- Ruddlesden-Popper Ba$_2$ZrO$_4$ (space group I4/mmm, No. 139), Zr self-interstitial: the study of a defect in DD-RSH-CAM (with r²SCAN's lattice and size correction) defect's deepest level by DD-RSH-CAM, from the nearer band edge 1.18 eV